With r²SCAN ΔSCF on r²SCAN+rVV10 geometries, we obtain for a C atom (in C10H10LaO3; bonded to H, O and 2 C; one of 2 alike) of the adsorbed product of the step O-La(C5H5)2* + O3 → O-La(C5H5)(C5H5O3)* (earlier: LaCp3 binds at O-H and loses Cp as CpH) on α-cristobalite SiO2(101) slab with single (Q3) silanols at a coverage of 4.9 nm⁻² (at a coverage of 0.61/nm²) (remark: its lab check passed, but had no case like this; the product may have lower forms; less sure, as electrons probably drifted into a level that the hole pulls down) a C 1s BE (vs. E_vac of the adsorbate-free surface, one-point calibration to experiment) of 291.31 eV. With PBEsol ΔSCF on r²SCAN+rVV10 geometries, we obtain for a C atom (bonded to 2 H, and to O and 2 Hf of the surface) of intact adsorbed CH2 on amorphous HfO2 with 6.7 OH per nm² (coverage 0.84 per nm²) (remark: its lab check passed, but had no case like this; one small patch, and a learned potential made the glass; at best metastable, as a reacted form is lower; a bond of the surface opens) a C 1s BE (vs. E_vac of the adsorbate-free surface, one-point calibration to experiment) of 289.01 eV. Calculations on a C atom (in C7H18NSi, which has no bond to the surface; bonded to 3 H and Si; C-Si 1.86 Å) of reacted trimethyl(pyrrolidino)silane (turned into C7H18NSi (with H from the slab, with no bond to the surface)) on surface-hydroxylated anatase TiO2(001) (4.7 OH_t/nm²) (at a coverage of 0.78/nm²) with PBEsol ΔSCF on r²SCAN+rVV10 geometries (remark: its lab check passed, but had no case like this; the real surface's full reconstruction is left out; other products may be lower) yield a C 1s BE (vs. E_vac of the adsorbate-free surface, one-point calibration to experiment) of 291.02 eV. Calculations on a C atom (in C10H9Co2O4; bonded to O and Co, and to Ir of the surface; one of 2 alike) of reacted dicobalt hexacarbonyl tert-butylacetylene (split into C10H9Co2O4 (on Ir), 2 × CO (on Ir) and H (on Ir)) on bare Ir(111) surface (at a coverage of 0.63/nm²) with PBEsol ΔSCF on r²SCAN+rVV10 geometries (remark: its lab check passed, but had no case like this; other products may be lower) yield a C 1s binding energy (referenced to the Fermi level, calibrated to one measured line) of 285.70 eV.